First-principles data

PtZn2Al (space group F-43m) by DFT (r2SCAN) => net spin moment 0.00 μB per atom
SrGe4O9 (space group P321) by HSEsol => net spin moment 0.00 μB per atom
YPtAl (space group Pnma, No. 62) by DFT (r2SCAN) => net spin moment 0.00 μB per atom
Zn6VO4(PO4)3 (space group P1, No. 1) by PBE0 => net spin moment 0.00 μB per atom
Li2ZrO3 (space group C2/m) by DFT (r2SCAN) => net spin moment 0.00 μB per atom
Tb2(CN2)3 (space group C2/m, No. 12) by DFT (r2SCAN) (remark: 4f moments left out) => net spin moment 0.00 μB per atom
InCrO3 (space group Pnma) by DFT (r2SCAN) => net spin moment 0.00 μB per atom
Ca3FeAlHf2SiO12 (space group I-42d, No. 122) by r²SCAN+U => net spin moment 0.00 μB per atom